Computed values

Compound & Space group & Theory & Result \\
\hline
Hf2SeBr2 & P6_3/mmc & r2SCAN+D4 & density 8.77 g/cm³; energy above competing phases 23 meV/atom; states at Fermi level 0.03 per eV per atom \\
As2TeSeS & Cc & r2SCAN+rVV10 & density 4.39 g/cm³; energy above competing phases 62 meV/atom; cohesive energy 2.92 eV/atom \\